r2SCAN+rVV10 gives K₃Rb₃Se₂S₄ [No. 189] an average volume per atom of 33.2 A^3/atom.
r2SCAN predicts that the CdCu₂GeTe₄ (102) surface [No. 121] (slab: large) has an adsorption energy E_ads of H at the r2SCAN level of -0.44 eV, an adsorption energy E_ads of S at the r2SCAN level of 0.30 eV and a hydrogen adsorption energy minus sulfur adsorption energy with the r2SCAN meta-GGA functional of -0.74 eV.
r2SCAN gives Ta₁₆CrAl₇O₄₈ [No. 69] a calculated density of 8.37 g cm⁻³, an energy above the lowest-energy combination of other phases of 35 meV per atom and an E_coh per atom of 7.10 eV per atom.
r2SCAN gives monazite-type CrSrO₄ a bulk modulus K of 61 GPa.